Calculations on dissolved Bi in TaSi2 (P6222) (rich limits set by the pure elements or spontaneous vacancies, ignoring other compounds) with optB86b-vdW on r²SCAN geometries (remark: the same calculation in r2SCAN missed its lab check) yield a Q (V_Si mechanism, equilibrium, Ta-rich, from the most stable site) of 1.77 eV and a Si-rich equilibrium activation enthalpy of diffusion via V_Si, with its most stable site as the zero of energy of 2.45 eV.
Calculations on N on Ga's site in wurtzite GaN (P63mc) (charge -2, spin 1, about C1 symmetry, nucleus: N with 1 N at 1.27 Å and 2 Ga at 1.91 to 1.92 Å, 1.27 Å from the atom with the most spin) with HSE06 (remark: the state is in doubt; the ground state is unsure) yield an a_iso(¹⁴N) of 8.94 MHz, a ¹⁴N dipolar HFCC A_dip (A∥ = A_iso + 2A_dip) of 9.09 MHz, a CQ(¹⁴N) of -1.51 MHz, an EFG asymmetry (Vxx − Vyy)/Vzz of 0.78, a spin density integrated over the atom's Voronoi cell of 0.566 electrons and a Ns↑ − Ns↓ in the atom's PAW sphere of 0.012 electrons.
With r²SCAN on r²SCAN+rVV10 geometries, we obtain for a surface Ge atom (bonded to 3 Ge, and to O of the adsorbate; 0.6 Å below the adsorbate-free surface's top heavy atom; one of 2 alike) beside intact adsorbed O3 on pristine p(2×2)-reconstructed Ge(100) with buckled dimers (coverage 0.78 per nm²) (remark: at best metastable, as a reacted form is lower) a Bader effective charge of germanium in the ground state of 0.51 e, a QTAIM charge of Ge in the presence of the core hole, including the hole's charge of 0.30 e and a highest minus lowest initial-state Ge 3d5/2 core-level shift (CLS) among like atoms of 0.19 eV.
With r²SCAN+rVV10, we obtain for the reaction O-AlEt2* + N2H4 → O-AlEt(NHNH2)* + C2H6 (co-reactant's ligand exchange; following O-H* + AlEt3 → O-AlEt2* + C2H6; the grafted Al is bonded to one O and one OH of the surface) on low-cristobalite SiO2(101) carrying 4.9 single (Q³) SiOH groups per 100 Å² (1.63 nm² cell) a highest occupied level of the slab relative to the vacuum level before the reaction of -5.91 eV, a pre-reaction slab LUMO (vs. vacuum) of -1.64 eV and an outward dipole moment of the cell at the transition state relative to the unreacted surface of 0.86 e Å.
With G0W0@ωB97X-D3(BJ)//ωB97X-D3(BJ), we obtain for gaseous InCl2(NiPr2) (name: dichloro(diisopropylamido)indium) (remark: not checked against measurements) a binding energy of occupied level 8, counted from the highest, with levels of like energy grouped of 12.3 eV, a binding energy of occupied level 9, counted from the highest, with levels of like energy grouped of 12.4 eV, a binding energy of occupied level 10, counted from the highest, with levels of like energy grouped of 12.9 eV, a binding energy of occupied level 11, counted from the highest, with levels of like energy grouped of 13.3 eV, a binding energy of occupied level 12, counted from the highest, with levels of like energy grouped of 14.0 eV and a binding energy of occupied level 13, counted from the highest, with levels of like energy grouped of 14.4 eV.
Calculations on an O vacancy near the interface of amorphous SiO2 on β-Ga2O3(-201) (1.7 Å into the β-Ga2O3 from interface 1, total charge +1, reaction: H in the O vacancy → the vacancy + H on a nearby anion) with r²SCAN + transition-state theory with a kT/h prefactor (remark: one path at one site in one model; not checked against measurements) yield a log10(kf/s⁻¹) with zero-point energy correction at 125 °C of -6.0, a log10(kf/s⁻¹) with zero-point energy correction at 400 °C of 2.0, a log10 of the backward rate constant in s⁻¹, including ZPE correction, at 125 °C of -4.6 and a log10 of the backward rate constant in s⁻¹, including ZPE correction, at 400 °C of 2.8.
With rev-vdW-DF2//r²SCAN+rVV10, we obtain for the reaction HI(g) → I(surface) + 1/2 H2(g) on rearranged form of bare C54-TiSi2(001), after adsorbing 11.5 I per nm² (1.57 nm² cell) (remark: not checked against measurements; a rebuilt layer, which a real surface needn't reach) a mean energy of reaction for building up this coverage from zero of -1.19 eV.
Calculations on near-surface N out-diffusion in Pt(111) (the most weakly bound atom of an adsorbed layer of 10.6 N atoms/nm² (5 per cell), with the others left on the surface, from its most stable site 2.15 to 4.3 Å deep to that up to 2.15 Å deep) with RPBE on rescaled rev-vdW-DF2 geometries (remark: not checked against measurements) yield an Ea (overall, without ZPE) of 1.72 eV.